V6MnIn [Pm-3, no. 200], neutral vanadium antisite on the indium site, 32-atom cell; r²SCAN; density of states within about 0.4 eV of the Fermi energy: 0.937 states/eV per atom
Li2GeF6 [P42/mnm], (001) surface, 8.8 Å film; PET-MAD-S 1.6 (machine-learned potential); surface energy: 0.4 J m⁻²
Ti2Ru3Al [P4/mmm, no. 123]; N12; enthalpy of formation: -0.7 eV per atom
In2HfSiO7 [Cm, no. 8]; LDA (remark: doubtful: it includes the strain energy of another functional's geometry); enthalpy of formation: -2.7 eV per atom
Fe4ZnGa(010) surface [C2/m, no. 12], 4.0 Å film; PBEsol+SOC; net magnetic moment μ: 1.7 μ_B/atom
Rh2CuSi [P4/mmm, no. 123], indium at the silicon position, 1 in 8; PBEsol; energy of substitution: 2.3 eV
Ag3NO3Se [R3c, no. 161], tin at the selenium position, 1 in 4; WC; calculated largest energy gap near the Fermi level: 0.378 eV; calculated occupied-unoccupied gap: 0.000 eV
CuAl2-type Ta2Ni [I4/mcm], Ti substituting for Ni, 1 in 8; HISS; density of states within about 0.4 eV of the Fermi energy: 0.644 states/eV per atom
rutile IrO2; vdW-DF2; density of states within about 0.4 eV of the Fermi energy: 0.480 states/eV per atom
V4Fe5Al [P4/mmm, no. 123]; r2SCAN+rVV10 (remark: doubtful); calculated E_gap: 0.0 eV
Mo3FeS4 [P-1]; PBEsol; enthalpy of formation: -0.6 eV per atom
LaYAl2 [P4/mmm, no. 123], indium at the aluminum position, 1 in 16; EV93; density of states within about 0.4 eV of the Fermi energy: 0.512 states/eV per atom
chalcopyrite ZnSiAs2; PBEsol; cell volume per atom: 21 Å3/atom
Cd6S2Se3Te [P31m, no. 157]; r2SCAN+D3(BJ)-ATM; calculated largest energy gap near the Fermi level: 1.307 eV; calculated occupied-unoccupied gap: 1.307 eV
Zr3W3N4 [C2, no. 5], neutral tungsten vacancy (site 1 of 2), 30-atom cell; r²SCAN; mean outward NN displacement Δr around the defect: 0.092 Å; largest atomic shift in the host crystal: 0.130 Å
TaNbCo3Cu [R3m, no. 160], titanium at the tantalum position, 1 in 4; PBEsol; energy of substitution: -0.3 eV
Hf2Ti2N3(001) surface [C2/m, no. 12], 15.2 Å film; optB88-vdW (remark: doubtful: it includes the strain energy of another functional's geometry); surface energy: 2.3 J m⁻²
Ti4Fe2As3 [Amm2], (010) surface, 16.6 Å film; r2SCAN+rVV10 (remark: doubtful); electron work function: 3.9 eV
FeCoNi4S8 [I-4m2, no. 119]; v2-sregTM; density of states within about 0.4 eV of the Fermi energy: 0.524 states/eV per atom
Rb2SrSn2Se4 [C2/m], P substituting for Se (7-fold site), 1 in 12; MACE-MPA-0+D3(BJ) (machine-learned potential); energy of substitution: 1.9 eV
BaLaTe2 [R3m, no. 160]; r²SCAN; cell parameter a: 4.631 Å; c-axis lattice parameter: 24.97 Å
ordered CdS0.4Se0.6(11-20) surface [R3m, no. 160], 6.3 Å film; rev-vdW-DF2; electron affinity (EA): 4.3 eV
LaIrPdAs2 [P4/nmm, no. 129], zirconium at the lanthanum position, 1 in 8; PBEsol; energy of substitution: 2.2 eV
24R-SiC, palladium at the silicon position (site 6 of 8), 3.12% Pd; HSE06 (remark: doubtful: the step to a band edge, which was taken from another method's bands, may not hold here); calculated occupied-unoccupied gap: 0.440 eV
NbAsTe [C2/m], W substituting for Nb, 1 in 10; PBEsol; density of states within about 0.4 eV of the Fermi energy: 0.675 states/eV per atom
Pb3Hf2SnO9 [P3m1, no. 156], antimony at the lead position (site 3 of 3), 1 in 9; optPBE-vdW; calculated largest energy gap near the Fermi level: 3.130 eV; calculated occupied-unoccupied gap: 0.000 eV
Nb6CP2 [C2/m, no. 12]; PBEsol; Debye temperature from elastic constants: 507.9 K
YLuCl2F4 [I4/mmm]; PET-MAD-S 1.6 (machine-learned potential); cell volume per atom: 24 Å3/atom
VRh3 [Pm-3m]; WC; density of states within about 0.4 eV of the Fermi energy: 0.755 states/eV per atom
Ti2TaSi6(001) surface [C222, no. 21], 13.1 Å film; PET-OMat-S (machine-learned potential); surface energy: 1.6 J m⁻²
Y6BiAs2S3 [P-1], neutral As-on-S antisite (site 1 of 2), 36-atom cell; r²SCAN; mean outward NN displacement Δr around the defect: 0.024 Å; largest atomic shift in the host crystal: 0.044 Å
alpha′-Ag3In [Pm-3m, no. 221], germanium at the silver position, 1 in 24; r2SCAN-L (remark: doubtful); energy of substitution: 0.6 eV